First-principles data

Crystal  Symmetry  Theory  Computed bandgap [eV]
Ru-Ir-Co compound Ru₂Ir₂Co  No. 71  optB88-vdW  0.00
SrMgAu2Si2  P-3m1  hybrid DFT (HSE06)  0.00